compound; space group; case; theory; atomic volume [Å³/atom]
SnSi3; P-3m1; -1% biaxial strain in the (10-10) plane; DFT-PBEsol; 23.0